DFT results

reaction WCl5(g) + 3/2 Si3H8(g) → WSi2(s) + 5/2 SiCl2(g) + 6 H2(g) by optB88-vdW//rev-vdW-DF2 (remark: this method missed its lab check, putting depositions too far uphill) => electronic reaction energy -0.78 eV, reaction free energy with each gas at 1 bar (200 °C) -4.32 eV, reaction free energy with each gas at 1 bar (300 °C) -4.98 eV, reaction free energy with each gas at 1 bar (400 °C) -5.64 eV
bare (110) face of RuAl, I atom (bonded to 2 Ru of the surface) of reacted HI (split into I (on Ru) and H (on Ru)), coverage 1.00 per nm² by PBEsol ΔSCF on r²SCAN+rVV10 geometries (remark: not checked against measurements; other products may be lower) => core-level I 3d5/2 binding-energy shift (relative to I bonded to H in gaseous HI, after adding the adsorbate-free surface's work function) -3.19 eV
gas-phase dissociation IrCp(C2Me2) → IrCp + MeC≡CMe, C2Me2: 2-butyne by B2GP-PLYP-D3(BJ)//ωB97X-D3(BJ) (remark: not checked against measurements) => bond dissociation energy at 0 K 4.63 eV
amorphous HfO2 with 6.7 OH per nm², reaction [C4H10O3P]H* + Hf(OtBu)4 → [C4H10O3P]Hf(OtBu)3* + tBuOH (Hf(OtBu)4 = tetrakis(tert-butoxo)hafnium) at a full inhibitor layer of butylphosphonic acid (bound by BuPO3H2 + OH* → PC4H10O3* + H2O; 3.3 per nm²), 1.19 nm² cell, gas at 10 Pa by transition-state theory on ωB97M-V//r²SCAN+rVV10 (remark: not checked against measurements; one patch of a glass that a learned potential made; with estimated vibrations) => log10 of the reverse rate constant in s⁻¹ (250 °C) 8.7, Arrhenius activation energy of desorption of the gaseous product (250 °C) 0.50 eV, log10 of the rate constant of desorption of the gaseous product in s⁻¹ (250 °C) 11.0, log10 of the reaction probability per collision (250 °C) -12.2
gaseous AsF2Cl, name: chlorodifluoroarsine by binary-encounter-Bethe (BEB) theory on Hartree-Fock orbitals with an ωB97M-V threshold (remark: not checked against measurements) => electron-impact ionization rate coefficient (Maxwellian electrons, kT = 2 eV) 6.6e-17 m³/s, electron-impact ionization rate coefficient (Maxwellian electrons, kT = 3 eV) 7.6e-16 m³/s, electron-impact ionization rate coefficient (Maxwellian electrons, kT = 5 eV) 6.4e-15 m³/s, electron-impact ionization rate coefficient (Maxwellian electrons, kT = 10 eV) 4.1e-14 m³/s
borosilicate glass (Si<sub>30</sub>B<sub>8</sub>O<sub>72</sub> model, Si:B = 15:4), reaction B-O + NH3 → B-NH2 + H-O of one molecule with one B-O bond, at one 1.36 Å bond picked as typical, with the attacked B bonded to 3 O, and the leaving O to 1 B and 1 Si at an angle of 143° to the bond by r²SCAN+rVV10 (remark: this method missed its lab check on reaction energies; the glass is a bond-switching model) => free energy of reaction (each gas at 1 bar, 25 °C) 0.74 eV, free energy of reaction (each gas at 1 bar, 400 °C) 1.36 eV, free energy of reaction (each gas at 1 bar, 900 °C) 2.14 eV
conversion of HF and Ge(SiH<sub>3</sub>)<sub>2</sub>(OSiH<sub>3</sub>)<sub>2</sub> to GeF(SiH<sub>3</sub>)(OSiH<sub>3</sub>)<sub>2</sub> and SiH<sub>4</sub> in an aqueous medium, undissociated molecules at 1 mol/L in pure water, no explicit solvent by r²SCAN-D4/SMD//B3LYP-D4 (remark: checked against only a few measurements; the continuum hydrates HF too weakly) => Gibbs energy of reaction at 25 °C -66.5 kJ/mol
bare Ru(0001), band of the in-plane vibration of H bonded to three Ru (the higher in wavenumber of 2 such; one mode per cell) at the reacting site before the step Me* + H* → CH4 (earlier: CH4 dissociates at a bond to H), 1.0 nm² cell by r²SCAN+rVV10 (remark: not checked against measurements) => infrared intensity (per cell, field normal to the surface) 0.1 km/mol
amorphous Si<sub>3</sub>N<sub>4</sub> (NH<sub>2</sub>: 4.3 nm⁻², NH: 4.3 nm⁻²), surface Si atom (bonded to 4 N; 3.6 Å below the adsorbate-free surface's top heavy atom) beside intact adsorbed Ti(NMe2)4, coverage 0.86 per nm² by PBEsol ΔSCF on r²SCAN+rVV10 geometries (remark: its lab check passed, but had no case like this; one small patch, and a learned potential made the glass; the surface is metastable, as it has a lower form; partly dissociated, with a bond stretched by over 18%; a bond of the surface opens) => core-level Si 2p3/2 binding energy (from the vacuum level of the adsorbate-free surface, calibrated to one measured line) 105.18 eV, core-level Si 2p3/2 binding-energy shift (relative to the substrate's own line) 0.07 eV
fourth transition state in the aqueous cleavage of the Si-O bond of SiF3-OSi(OH)2F (a cluster model of SiO2) by HF2⁻, 3 further explicit waters, etchant at 1 mol/L, associative path; at this point: Si-O breaks by ωB97M-V/SMD//B3LYP-D4 => Si-O Wiberg bond order (bond to the leaving group) 0.05, intrinsic atomic orbital charge on the central Si 2.08 e, intrinsic atomic orbital charge on the leaving O -0.93 e
Σ65 (740)[001] symmetric tilt grain boundary in fcc Ir by RPBE (remark: not checked against measurements) => work of separation 3.83 J/m²
Ga dangling bond with two As and one O back-bond near the Al<sub>2</sub>O<sub>3</sub>/Ga-terminated GaAs(001) interface, 0.5 Å into the GaAs from interface 2, the lower cation-terminated (001) face of GaAs against Al2O3, total charge 0, reaction: Ga• + H2 → Ga-H + H by RPBE (remark: one path at one site in one model; the released atom ends up bonded, not free; not checked against measurements) => forward barrier 0.71 eV, reverse barrier 0.31 eV, reaction energy (final less initial state) 0.40 eV